DFT results

theta-Al2O3 (C2/m), neutral O interstitial, 30-atom cell by DFT-r2SCAN => calculated largest E_g near the Fermi energy 4.450 eV, calculated HOMO-LUMO energy gap ΔE_HL 4.450 eV [experiment: undoped Al2O3 (θ, C2/m): band gap = 7.4 eV]